First-principles data

At the r2SCAN+rVV10 level, Tl4WTeO12 in P321 shows a magnetic moment of 0.0 μB/atom.